Computed values

Task: estimate the r2SCAN result for SnMn<sub>3</sub> [Pm-3n, No. 223].
Answer: volume-normalised absorption cross-section of a small spherical particle in water over 400–700 nm 19 μm²/μm³ and volume-normalised absorption cross-section of a small spherical particle in water over 700–1350 nm 4.9 μm²/μm³

Q: What does r2SCAN give for Zn<sub>2</sub>AuPd<sub>8</sub> [C2/m, No. 12]?
A: The volume-normalised absorption cross-section of a small spherical particle in water over 400–700 nm is 19 μm²/μm³ and the volume-normalised absorption cross-section of a small spherical particle in water over 700–1350 nm is 4.0 μm²/μm³.

Task: estimate the r2SCAN result for CaRhSn [P4/nmm].
Answer: volume-normalised absorption cross-section of a small spherical particle in water over 400–700 nm 19 μm²/μm³ and volume-normalised absorption cross-section of a small spherical particle in water over 700–1350 nm 6.9 μm²/μm³

Task: estimate the r²SCAN+rVV10 result for In<sub>4</sub>IrS<sub>2</sub> [C2/m, No. 12].
Answer: volume-normalised absorption cross-section of a small spherical particle in water over 400–700 nm 14 μm²/μm³ and volume-normalised absorption cross-section of a small spherical particle in water over 700–1350 nm 6.8 μm²/μm³